Simulation summary

| crystal | system | method | remark | length of the shortest copper–copper bond [Å] | longest Cu–Cu bond length [Å] | Cu–O(ads) bond length [Å] |
|---|---|---|---|---|---|---|
| bare (111)-oriented copper surface | surface Cu atom (bonded to 9 Cu, and to O of the adsorbate; 0.1 Å above the adsorbate-free surface's top heavy atom; one of 2 alike) beside the adsorbed product of the step MoO2Cl2 → MoO2Cl* + Cl*, 1.14 nm⁻² coverage | r2SCAN+rVV10 | the product may have lower forms | 2.49 | 2.61 | 2.08 |